With DFT (r2SCAN), we obtain for Th2SbI2 in R-3m a density of 7.25 g/cm³, an energy above competing phases of 27 meV/atom, a cohesive energy of 4.55 eV/atom and a states at Fermi level of 0.52 per eV per atom.
Calculations on AlNi2LiO4 in Cmmm with DFT (r2SCAN) yield a density of 5.19 g/cm³, an energy above competing phases of 1 meV/atom and a cohesive energy of 5.30 eV/atom.
With DFT (r2SCAN), we obtain for Mn2Sr2As2O in Pccm a density of 4.66 g/cm³, an energy above competing phases of 59 meV/atom and a cohesive energy of 4.12 eV/atom.
With DFT (PBEsol), we obtain for Al3Ti5Zr in P-6m2 a density of 4.53 g/cm³ and a states at Fermi level of 1.09 per eV per atom.
With r2SCAN+rVV10, we obtain for PbTl2F6 in Fm-3m a density of 7.62 g/cm³, an energy above competing phases of 148 meV/atom and a cohesive energy of 3.54 eV/atom.
Calculations on BiGdRa2O6 in P6_3mc with DFT (r2SCAN) yield a density of 8.36 g/cm³, an energy above competing phases of 104 meV/atom and a cohesive energy of 5.10 eV/atom.
Calculations on Lu2Ca3C7 in I4/mmm with DFT (r2SCAN) yield a density of 5.20 g/cm³ and a cohesive energy of 5.89 eV/atom.
Calculations on BeLa3O in Pm-3m with DFT (r2SCAN) yield a density of 5.91 g/cm³, an energy above competing phases of 171 meV/atom, a cohesive energy of 4.77 eV/atom and a states at Fermi level of 0.64 per eV per atom.
Calculations on Co3Nb2MgSb3 in Cc with DFT (PBE) yield a density of 7.79 g/cm³, an energy above competing phases of -56 meV/atom and a cohesive energy of 4.70 eV/atom.
Calculations on gold(I) chloride in Ibam with r2SCAN+D4 yield a density of 7.66 g/cm³ and an energy above competing phases of 41 meV/atom. In the lab, AuCl (I41/amd) shows a density of 7.6 g/cm³.
Calculations on MnNi2Cl6 in C2/m with r2SCAN+U+rVV10 yield a density of 3.40 g/cm³ and an energy above competing phases of 8 meV/atom.
With DFT (PBE), we obtain for RuOs4Ir4 in I4/mmm a density of 21.00 g/cm³, an energy above competing phases of 39 meV/atom, a cohesive energy of 7.73 eV/atom and a states at Fermi level of 0.80 per eV per atom.
Calculations on Rh4YB4 in P4_2/nmc with DFT (PBE) yield a density of 8.53 g/cm³, an energy above competing phases of 8 meV/atom, a cohesive energy of 6.38 eV/atom and a states at Fermi level of 0.50 per eV per atom.
Calculations on AgInS2 in R-3m with DFT (r2SCAN) yield a density of 5.97 g/cm³, an energy above competing phases of 44 meV/atom and a cohesive energy of 3.33 eV/atom. Experimentally, AgInS2 (chalcopyrite, I-42d) has a density of 5 g/cm³ (X-ray).
Calculations on dicalcium ferrite in C2/c with r2SCAN+U yield a density of 4.19 g/cm³. In experiments on Ca2Fe2O5 (Pnma), the density is 4.026 g/cm³ (X-ray density, X-ray diffraction).
Calculations on Mn3Sb2 in P4_2/mcm with r2SCAN+rVV10 yield a density of 5.55 g/cm³ and a cohesive energy of 3.31 eV/atom.
Calculations on AgNa2PO4 in I-4 with DFT (r2SCAN) yield a density of 3.77 g/cm³, an energy above competing phases of 34 meV/atom and a cohesive energy of 4.43 eV/atom.
Calculations on CoLi2O2 in I-4m2 with r2SCAN+rVV10 yield a density of 3.64 g/cm³, an energy above competing phases of 255 meV/atom and a cohesive energy of 4.29 eV/atom.
With r2SCAN+rVV10, we obtain for Mn2MoCl7 in C2 a density of 3.25 g/cm³ and a cohesive energy of 3.68 eV/atom.
Calculations on NaAuSO4 in C2/c with DFT (r2SCAN) yield a density of 5.16 g/cm³ and a cohesive energy of 3.99 eV/atom.
Calculations on CrCsTe2 in R3m with DFT (r2SCAN) yield a density of 5.55 g/cm³, an energy above competing phases of -5 meV/atom and a cohesive energy of 2.97 eV/atom.
With DFT (r2SCAN), we obtain for Li4Mn3H2S6 in C2 a density of 2.37 g/cm³, an energy above competing phases of 43 meV/atom and a cohesive energy of 3.61 eV/atom.
Calculations on NaNiFeO3 in P3m1 with DFT (r2SCAN) yield a density of 5.08 g/cm³ and a cohesive energy of 4.65 eV/atom.
With r2SCAN+rVV10, we obtain for Bi2MgSe4 in R-3m a density of 6.74 g/cm³, an energy above competing phases of 12 meV/atom and a cohesive energy of 3.25 eV/atom.
Calculations on MnPbF6 in Fm-3m with DFT (r2SCAN) yield a density of 4.12 g/cm³ and a cohesive energy of 4.06 eV/atom.
Calculations on Ti9Fe7O24 in P1 with r2SCAN+U+rVV10 yield a density of 4.75 g/cm³ and an energy above competing phases of 28 meV/atom.
Calculations on GaZnSc6 in P4/mmm with DFT (r2SCAN) yield a density of 3.82 g/cm³ and a cohesive energy of 3.80 eV/atom.
With DFT (PBE), we obtain for C14 Fe2Sc in P6_3/mmc a density of 6.19 g/cm³, an energy above competing phases of 21 meV/atom, a cohesive energy of 4.91 eV/atom and a states at Fermi level of 0.74 per eV per atom.
With DFT (r2SCAN), we obtain for manganese(II) oxide in Pmn2_1 a density of 4.39 g/cm³, an energy above competing phases of 53 meV/atom and a cohesive energy of 4.88 eV/atom. When MnO (Fm-3m) is measured, the density is 5.39 g/cm³ (single crystal, 298 K) and the cohesive energy is 918.8 kJ/mol, or 4.7614 eV per atom (atomization enthalpy from thermochemical formation enthalpies).
Calculations on CuBi2PbO5 in P-1 with DFT (r2SCAN) yield a density of 8.08 g/cm³, an energy above competing phases of 48 meV/atom and a cohesive energy of 3.96 eV/atom.
With r2SCAN+rVV10, we obtain for BiSrO2I in C2/m a density of 6.64 g/cm³ and a cohesive energy of 4.38 eV/atom.
Calculations on NiMn2SrP2 in P-3m1 with DFT (r2SCAN) yield a density of 5.27 g/cm³, a cohesive energy of 3.96 eV/atom and a states at Fermi level of 0.50 per eV per atom.